Simulation summary

- HZO (HfZrO4) [#7], Al_Hf–H_i complex, polar orthorhombic phase, Hf and Zr in alternate (001) planes, charge -2, C1 symmetry: r2SCAN meta-GGA H–Zr bond length at the defect (96-site supercell, single k-point) 1.970 Å, net μ_spin 0 μ_B